First-principles data

According to HSE06 ΔSCF on r2SCAN+rVV10 geometries, a Cl atom (bonded to Si, and to Al of the surface) of intact adsorbed SiMe3Cl on a-Al2O3 with F coverage of 7.2 nm⁻² (adsorbed at a surface density of 0.90 × 10¹⁴ per cm²) (remark: its lab check passed, but had no case like this; one small patch, and a learned potential made the glass; the surface is metastable, as it has a lower form) has an E_B(Cl 2p3/2) (adsorbate-free surface E_vac = 0, calibrated to one experimental line) of 206.50 eV. At the r2SCAN ΔSCF on r2SCAN+rVV10 geometries level, a Cl atom (in Cl3H2HfO3Zr; bonded to Hf; accepting an H bond from O; one of 3 alike) of the adsorbed product of the step Zr-O-H* + HfCl4 → Zr-O-HfCl3* + HCl (earlier: ZrCl4 binds at O-H and loses Cl as HCl, then H2O replaces the grafted group's Cl with OH, releasing HCl (three times)) on hydroxylated α-cristobalite SiO2(101) (single silanols, 4.9 OH/nm²) (adsorbed at a surface density of 0.61 × 10¹⁴ per cm²) (remark: its lab check passed, but had no case like this; the product may have lower forms) shows an E_B(Cl 2p3/2) (adsorbate-free surface E_vac = 0, calibrated to one experimental line) of 204.72 eV. According to PBEsol ΔSCF on r2SCAN+rVV10 geometries, a Cl atom (bonded to Mo; one of 2 alike) of intact adsorbed MoOCl4 on hydroxylated monoclinic HfO2(-111) surface (2.3 terminal OH/nm², 2.3 bridging OH/nm²) (adsorbed at a surface density of 0.76 × 10¹⁴ per cm²) (remark: its lab check passed, but had no case like this; partly dissociated, with a bond stretched by over 18%; a bond of the surface opens; less sure, as electrons probably drifted into a level that the hole pulls down) has an E_B(Cl 2p3/2) (adsorbate-free surface E_vac = 0, calibrated to one experimental line) of 203.60 eV. At the r2SCAN ΔSCF on r2SCAN+rVV10 geometries level, a Cl atom (bonded to Mo; one of 2 alike) of intact adsorbed MoCl5 on Ru(0001)-p(2×2)-O (θ = 1/4, hcp sites) (adsorbed at a surface density of 0.99 × 10¹⁴ per cm²) (remark: its lab check passed, but had no case like this; at best metastable, as a reacted form is lower) shows a binding energy of the Cl 2p3/2 photoemission line (zero at the Fermi level, calibrated using one measured line) of 196.97 eV.